DFT results

Experiment gives bulk CdBr2 (R-3m) a band gap of 4.5 eV.
Q: What does DFT-LDA give for a sheet of CdCl2-type CdBr2 [R-3m] (3 layers)?
A: The calculated smallest direct gap is 2.688 eV.

Task: estimate the HSE06 hybrid DFT result for the (11-20) facet of PbCdSnS3 [P3m1, #156] (slab thickness = 6.0 Å).
Answer: calculated smallest direct gap 1.159 eV

Task: estimate the r2SCAN meta-GGA result for the (001) facet of Y2HfO5 [Cmcm, #63] (slab thickness = 10.8 Å).
Answer: calculated smallest direct gap 3.800 eV

Q: What does HSE06 hybrid DFT give for Cd2OTe [I-42d]?
A: The calculated smallest direct gap is 0.610 eV.